{"formula": "α-quartz GeO2", "sg": "P3121", "case": "S migration by the interstitial mechanism, path: the lowest for long-range travel, charge +2", "xc": "r²SCAN", "remark": "a rival form or path lies close; not checked against measurements", "migration barrier at a hydrostatic volumetric strain of -1.5% [eV]": 1.107, "migration barrier at a hydrostatic volumetric strain of +1.5% [eV]": 1.153, "migration energy at -2% biaxial strain in the (001) plane [eV]": 1.149, "migration energy at +2% biaxial strain in the (001) plane [eV]": 1.133, "Em under [100] uniaxial stress at -1% strain (most favourable orientation) [eV]": 1.143, "Em under [100] uniaxial stress at +1% strain (most favourable orientation) [eV]": 1.125}